DFT results

Fe2LuSi2 (I4/mmm) | r2SCAN + spin-orbit coupling | local orbital moment on Fe for spin quantisation along the c axis: 0.068 μB | local orbital moment on Si for spin quantisation along the c axis: 0.000 μB | mL(Fe) with spins along the a direction: 0.073 μB | mL(Si) with spins along the a direction: -0.002 μB
Cr3FeV4 (P4/mmm) | r2SCAN + spin-orbit coupling | local orbital moment on Fe for spin quantisation along the c axis: 0.039 μB | mL(Fe) with spins along the a direction: 0.038 μB
Li5MnO4 (P-1) | r2SCAN + spin-orbit coupling | orbital moment of Mn with magnetisation in the [1 0.45 0.39] direction: -0.018 μB | orbital moment of Mn with magnetisation in the [−0.27 −0.73 1] direction: -0.001 μB
GeNi3V2 (P6_3/mmc) | r2SCAN + spin-orbit coupling | local orbital moment on V for spin quantisation along the c axis: -0.002 μB | local orbital moment on Ni for spin quantisation along the c axis: 0.020 μB
TiNbMnRh (P4mm) | r2SCAN + spin-orbit coupling | mL(Mn) with spins along the a direction: 0.009 μB
Fe2Ge (I4/mmm) | r2SCAN + spin-orbit coupling | local orbital moment on Fe for spin quantisation along the c axis: 0.057 μB | mL(Fe) with spins along the a direction: 0.055 μB
Fe3Ge2Y (C2/m) | r2SCAN + spin-orbit coupling | orbital moment of Y with magnetisation in the [1 0 0.71] direction: -0.014 μB | orbital moment of Y with magnetisation in the [0.01 0 1] direction: -0.005 μB
SrCoAs2 (Cmcm) | r2SCAN + spin-orbit coupling | orbital moment of Co with magnetisation in the [0.09 0.07 1] direction: 0.074 μB | orbital moment of Co with magnetisation in the [1 −0.01 −0.08] direction: 0.056 μB
Fe2Ni5Si (Pbam) | r2SCAN + spin-orbit coupling | local orbital moment on Fe for spin quantisation along the c axis: 0.060 μB | local orbital moment on Si for spin quantisation along the c axis: -0.002 μB | m_orb(Fe) for M ∥ b: 0.061 μB | m_orb(Si) for M ∥ b: -0.002 μB
AuGe2LaMn (I-4m2) | r2SCAN + spin-orbit coupling | local orbital moment on La for spin quantisation along the c axis: 0.004 μB | local orbital moment on Mn for spin quantisation along the c axis: 0.010 μB | local orbital moment on Au for spin quantisation along the c axis: 0.021 μB | mL(La) with spins along the a direction: 0.001 μB | mL(Mn) with spins along the a direction: 0.011 μB | mL(Au) with spins along the a direction: 0.010 μB
CrN (P-6m2) | r2SCAN + spin-orbit coupling | local orbital moment on Cr for spin quantisation along the c axis: -0.012 μB
NbSe4V2 (C2/m) | r2SCAN + spin-orbit coupling | orbital moment of Nb with magnetisation in the [1 −0.92 0.71] direction: -0.050 μB | orbital moment of V with magnetisation in the [1 −0.92 0.71] direction: -0.022 μB | orbital moment of Nb with magnetisation in the [0.07 0.18 1] direction: -0.035 μB | orbital moment of V with magnetisation in the [0.07 0.18 1] direction: -0.011 μB
CrRh2Cu (Pmmm) | r2SCAN + spin-orbit coupling | local orbital moment on Cr for spin quantisation along the c axis: 0.019 μB | m_orb(Cr) for M ∥ b: 0.001 μB
CoNbRuZn (F-43m) | r2SCAN + spin-orbit coupling | local orbital moment on Co for spin quantisation along the c axis: 0.041 μB | mL(Co) with spins along the a direction: 0.039 μB | mL(Ru) with spins along the a direction: 0.008 μB
Mn2Si (Immm) | r2SCAN + spin-orbit coupling | orbital moment of Mn with magnetisation in the [1 0.01 0.55] direction: 0.016 μB | Mn orbital moment for magnetization along [0 1 0]: 0.010 μB
Ga2Mn2V3 (R-3m) | r2SCAN + spin-orbit coupling | local orbital moment on Mn for spin quantisation along the c axis: 0.009 μB | mL(Mn) with spins along the a direction: 0.013 μB